Simulation summary

Q: What does HSE06 give for Ag2SiO3 (space group P21/c)?
A: The calculated band gap is 1.85 eV.

Q: What does SG4 give for the tungsten iridium nickel silicide WIrNiSi₃ (space group Pmm2)?
A: The V/N is 15.0 Å³/atom.

Task: estimate the r2SCAN result for GeC (space group P-6m2) (-3% biaxial strain in the (0001) plane).
Answer: length of lattice vector a 3.124 Å, lattice constant c 10.88 Å, crystal density 6.115 g cm⁻³, mean nearest-neighbour distance 1.855 Å, d_min(C–first shell) 1.599 Å and longest C–X distance (X = first-shell neighbor) 1.965 Å

Task: estimate the LDA result for Ti₃MoCN (space group Imm2).
Answer: electronic density of states near the Fermi level (within about 0.2 eV) 0.504 states/eV per atom

Task: estimate the DD-RSH-CAM result for the scandium zinc bismuth oxide ScZn₂BiO₆ (space group R3).
Answer: calculated min. direct gap 4.103 eV

Task: estimate the HSE06 result for NiCo2Ga3 (space group P4/mmm).
Answer: V/N 11.6 Å³/atom

Task: estimate the PET-OMat-S (machine-learned potential) result for chalcopyrite CuGaTe₂ (remark: without LO-TO splitting).
Answer: highest Γ-point phonon frequency 195 cm-1

Task: estimate the r2SCAN result for the barium calcium telluride BaCaTe₂ (space group R3̄m).
Answer: calculated min. direct gap 2.561 eV

Q: What does HISS give for SnSbAsO₆ (space group P312)?
A: The m_e* is 0.37 mₑ.

Q: What does r2SCAN give for ZrAgPdAu (space group Pmmm)?
A: The crystal density is 11.60 g cm⁻³, the mean nearest-neighbour distance is 2.828 Å, the length of lattice vector a is 3.196 Å, the lattice parameter b is 4.665 Å, the lattice constant c is 4.824 Å and the mean distance d_avg of the 12 nearest atoms from the Ag site is 2.999 Å.

Task: estimate the PBEsol result for the scandium zinc tin oxide Sc₂ZnSnO₆ (space group R3) (+2% uniaxial strain along [0001]) (remark: without LO-TO splitting).
Answer: highest Γ-point phonon frequency 629 cm-1

Q: What does mBEEF give for γ′-TaCo₃?
A: The calculated band gap is 0.00 eV.

Q: What does r2SCAN give for LuGeNO₂ (space group Imma)?
A: The lowest zone-centre optic mode frequency (negative when imaginary) is -111.8 cm-1.

Task: estimate the HSE06 result for CdGePSb (space group I2₁2₁2₁).
Answer: V/N 26.7 Å³/atom

Q: What does HSE06 give for the lanthanum yttrium gallium silicide LaYGaSi (space group F4̄3m)?
A: The enthalpy of formation is -0.55 eV per atom.

Task: estimate the r2SCAN result for CsKO₂Cl (space group Cm).
Answer: mean distance d_avg of the 7 nearest atoms from the K site 2.967 Å

Task: estimate the LDA result for Ba₂Sr₂Ca₄Si₃Ge (space group I4mm).
Answer: enthalpy of formation -0.58 eV per atom

Task: estimate the AFQMC result for the strontium zinc oxide Sr₂ZnO₃ (space group Immm).
Answer: cohesion energy 4.625 eV per atom

Task: estimate the PBEsol result for the barium iridium rhodium carbide BaIrRhC₂ (space group I4̄m2).
Answer: electronic density of states near the Fermi level (within about 0.2 eV) 0.206 states/eV per atom, Voigt–Reuss–Hill shear modulus 61.60 GPa, Hill Young's modulus E_H 160.4 GPa, C11 281.7 GPa, C12 172.8 GPa and C13 50.58 GPa

Q: What does LAK give for Pd₂AuZn₃ intermetallic (space group P4/mmm)?
A: The electronic density of states near the Fermi level (within about 0.2 eV) is 0.309 states/eV per atom.

Task: estimate the SevenNet-0 (machine-learned potential) result for AuAs₃O₈ (space group C2/m).
Answer: V/N 15.3 Å³/atom

Task: estimate the r²SCAN+D3(BJ) result for GaB₃N₂As₂ (space group Imm2).
Answer: enthalpy of formation 0.09 eV per atom

Task: estimate the PET-OMat-S (machine-learned potential) result for the lead arsenide Pb₃As₄ (space group P4̄3m) (remark: without LO-TO splitting).
Answer: highest Γ-point phonon frequency 177 cm-1

Task: estimate the r2SCAN result for Cd2GeSe4 (space group I-42m) (+1.6% biaxial strain in the (001) plane).
Answer: E(ε) − E(0) 1.108 meV atom⁻¹ and average in-plane stress (σ_xx + σ_yy)/2 (tensile > 0) 0.392 GPa